Calculated properties

formula, system, method, remark, E_ads for reactive adsorption from the gas phase (negative if exothermic) [eV]
TiCl₄ precursor or reactant on a fluorinated hexagonal wurtzite ZnO(101̄0) surface with 11.9 fluorine atoms per nm², "coverage 0.75 per nm², reacted: split into TiCl3 (on F, O and Zn) and Cl (on Zn), 1 Ti-Cl bond opened", RPBE-D3//r²SCAN+rVV10, "not checked against measurements; the surface is metastable, as it has a lower form; other products may be lower", -0.87
"MoOCl₄/W(110), clean surface", "coverage 0.88 per nm², reacted: split into MoCl2 (on W), O (on W) and 2 × Cl (on W), 1 Mo-O and 2 Mo-Cl bonds opened", rev-vdW-DF2, the same calculation in r2SCAN+rVV10 missed its lab check, -7.70
"atomic N adsorbed on diamond(100)-(2×1), with one H on each dimer atom", "coverage 0.99 per nm², reacted: NH (with H from the surface, on C)", RPBE-D3//r²SCAN+rVV10, not checked against measurements; other products may be lower, -3.09
F₂ adsorbed on freestanding monolayer h-BN, "coverage 0.74 per nm², reacted: split into F (on N) and F (on B), 1 F-F bond opened", r²SCAN+rVV10, not checked against measurements; other products may be lower, -1.73
F₂ on an a-InGaZnO₄ surface with an OH density of 6.9 nm⁻², "coverage 0.86 per nm², reacted: split into F (on Ga and Zn) and F (on Ga), 1 F-F bond opened", RPBE-D3//r²SCAN+rVV10, "not checked against measurements; one small patch, and a learned potential made the glass; the surface is metastable, as it has a lower form", -3.23
W(CO)₆ adsorbed on Mo(110)-(2×1)-O with 0.5 ML O in threefold hollows, "coverage 0.89 per nm², reacted: split into WC5O5 (on Mo and O) and CO (on Mo), 1 W-C bond opened", r²SCAN+rVV10, not checked against measurements; other products may be lower, -1.42
atomic H adsorbed on α-cristobalite SiO2(101) with 4.9 OCH3 per nm², "coverage 0.61 per nm², reacted: CH4 (with CH3 from the surface, unbound)", HSE06-D3//r²SCAN+rVV10, not checked against measurements; other products may be lower, -1.62
XeF₂/chlorinated m-HfO₂(1̄11) with 2.3 terminal + 6.9 bridging Cl nm⁻², "coverage 0.76 per nm², reacted: split into Xe (unbound) and 2 × F (on Hf), 2 Xe-F bonds opened", HSE06-D3//r²SCAN+rVV10, not checked against measurements; other products may be lower, -3.32
N₂O adsorbed on H-terminated Si(100)-(2×1) with one H per dimer atom, "coverage 0.85 per nm², reacted: split into N2 (unbound) and O (on Si), 1 N-O bond opened", ωB97M-V//r²SCAN+rVV10, not checked against measurements; other products may be lower, -5.20
HF on the bare GaN(101̄0) surface, "coverage 1.01 per nm², reacted: split into F (on Ga) and H (on N), 1 F-H bond opened", RPBE-D3//r²SCAN+rVV10, not checked against measurements, -2.46
GaEt3 adsorbed on bare Ru(0001), "coverage 0.99 per nm², reacted: split into GaC2H5 (on Ru) and 2 × C2H5 (on Ru), 2 Ga-C bonds opened", rev-vdW-DF2, the same calculation in r2SCAN+rVV10 missed its lab check; other products may be lower, -3.21
NF₃ on the bare AlN(101̄0) surface, "coverage 1.08 per nm², reacted: split into N (on N) and 3 × F (on Al), 3 F-N bonds opened", HSE06-D3//r²SCAN+rVV10, not checked against measurements; other products may be lower, -10.61